When a (001)-cut slab of In (with a thickness of about 7 Å) is calculated with PBE, the workfunction is 4.11 eV.
When a (111)-cut slab of Fe₃Ga intermetallic (with a thickness of about 8 Å) is calculated with r²SCAN+rVV10, the workfunction is 4.78 eV.
We ran WC on the (101̄0) facet of HfZr₂N₃ (hafnium zirconium nitride) (space group P3̄m1, No. 164) (8.4 Å thick film) and found that its workfunction is 3.28 eV.
When CuBiOTe(1 0 0) (space group P4/nmm, No. 129) (6.0 Å thick film) is calculated with r2SCAN, the workfunction is 3.64 eV.